{"formula": "orthorhombic RuPd2Au6", "sg": "Immm, #71", "xc": "PBEsol+DMFT", "largest long-lived d-shell local moment in the paramagnetic state [Bohr magnetons]": 1.508, "instantaneous d-shell moment (maximum over sites) [Bohr magnetons]": 2.002, "mass enhancement factor": 2.240}
{"formula": "tetragonal FeRh2In", "sg": "P4/mmm, #123", "xc": "PBEsol+DMFT", "largest long-lived d-shell local moment in the paramagnetic state [Bohr magnetons]": 2.979, "instantaneous d-shell moment (maximum over sites) [Bohr magnetons]": 3.109}
{"formula": "trigonal SrRhGaO6", "sg": "P312, #149", "xc": "PBEsol+DMFT", "largest long-lived d-shell local moment in the paramagnetic state [Bohr magnetons]": 0.345, "instantaneous d-shell moment (maximum over sites) [Bohr magnetons]": 1.616}
{"formula": "MnAl2HfO6", "sg": "R3", "xc": "PBEsol+DMFT", "remark": "not the ground state", "largest long-lived d-shell local moment in the paramagnetic state [Bohr magnetons]": 4.849, "instantaneous d-shell moment (maximum over sites) [Bohr magnetons]": 4.864}
{"formula": "tetragonal Fe2Cu4InGa", "sg": "P4/mmm, #123", "xc": "PBEsol+DMFT", "largest long-lived d-shell local moment in the paramagnetic state [Bohr magnetons]": 2.191, "instantaneous d-shell moment (maximum over sites) [Bohr magnetons]": 2.462}
{"formula": "tetragonal Mn5Ir4", "sg": "I4/mmm, #139", "case": "P = 6 GPa", "xc": "PBEsol+DMFT", "remark": "not the ground state", "largest long-lived d-shell local moment in the paramagnetic state [Bohr magnetons]": 1.900, "instantaneous d-shell moment (maximum over sites) [Bohr magnetons]": 2.643, "mass enhancement factor": 2.301}
{"formula": "Sc3CoPt2", "sg": "P4/mmm", "case": "at 12 GPa", "xc": "PBEsol+DMFT", "largest long-lived d-shell local moment in the paramagnetic state [Bohr magnetons]": 0.376, "instantaneous d-shell moment (maximum over sites) [Bohr magnetons]": 1.467, "mass enhancement factor": 1.333}
{"formula": "TaPd8", "sg": "I4/mmm", "xc": "PBEsol+DMFT", "largest long-lived d-shell local moment in the paramagnetic state [Bohr magnetons]": 0.026, "instantaneous d-shell moment (maximum over sites) [Bohr magnetons]": 0.726, "mass enhancement factor": 1.052}
{"formula": "tetragonal Pt2CoAl4", "sg": "P4/mmm, #123", "xc": "PBEsol+DMFT", "largest long-lived d-shell local moment in the paramagnetic state [Bohr magnetons]": 0.698, "instantaneous d-shell moment (maximum over sites) [Bohr magnetons]": 1.444, "mass enhancement factor": 1.936}
{"formula": "tetragonal Zn9Ni2Au", "sg": "P4/mmm, #123", "xc": "PBEsol+DMFT", "largest long-lived d-shell local moment in the paramagnetic state [Bohr magnetons]": 0.040, "instantaneous d-shell moment (maximum over sites) [Bohr magnetons]": 0.871, "mass enhancement factor": 1.084}
{"formula": "CoPdNi", "sg": "Imm2", "case": "+1.6% biaxial strain in the (001) plane", "xc": "PBEsol+DMFT", "largest long-lived d-shell local moment in the paramagnetic state [Bohr magnetons]": 1.703, "instantaneous d-shell moment (maximum over sites) [Bohr magnetons]": 1.908}
{"formula": "tetragonal Co7Ir", "sg": "I4/mmm, #139", "xc": "PBEsol+DMFT", "largest long-lived d-shell local moment in the paramagnetic state [Bohr magnetons]": 1.368, "instantaneous d-shell moment (maximum over sites) [Bohr magnetons]": 1.795, "mass enhancement factor": 3.970}
{"formula": "VFe2Pd6", "sg": "Fmmm", "case": "-2% uniaxial strain along [001]", "xc": "PBEsol+DMFT", "largest long-lived d-shell local moment in the paramagnetic state [Bohr magnetons]": 2.569, "instantaneous d-shell moment (maximum over sites) [Bohr magnetons]": 2.787}
{"formula": "orthorhombic Nb3Co3Pt2", "sg": "Pmm2, #25", "case": "with the lattice vectors of Mo3Co3Pt2", "xc": "PBEsol+DMFT", "largest long-lived d-shell local moment in the paramagnetic state [Bohr magnetons]": 0.762, "instantaneous d-shell moment (maximum over sites) [Bohr magnetons]": 1.726, "mass enhancement factor": 1.888}
{"formula": "VWNbS6", "sg": "Cm", "xc": "PBEsol+DMFT", "largest long-lived d-shell local moment in the paramagnetic state [Bohr magnetons]": 0.378, "instantaneous d-shell moment (maximum over sites) [Bohr magnetons]": 1.803, "mass enhancement factor": 1.252}
{"formula": "tetragonal TiPt5P", "sg": "P4/mmm, #123", "case": "biaxially strained by +2% in the (001) plane", "xc": "PBEsol+DMFT", "largest long-lived d-shell local moment in the paramagnetic state [Bohr magnetons]": 0.204, "instantaneous d-shell moment (maximum over sites) [Bohr magnetons]": 1.555, "mass enhancement factor": 1.087}